r²SCAN gives tetragonal Ba$_{2}$Pd$_{3}$ZnGa$_{4}$ (space group No. 115) a bulk elastic modulus of 69 GPa. r²SCAN gives monoclinic BaPt$_{2}$Ge$_{2}$ (space group No. 12) a bulk elastic modulus of 63 GPa. r²SCAN predicts that cubic Y$_{3}$Bi$_{5}$O$_{12}$ (space group No. 217) has a bulk elastic modulus of 70 GPa. r²SCAN gives orthorhombic ZrNiRhAu (space group No. 47) a bulk elastic modulus of 197 GPa.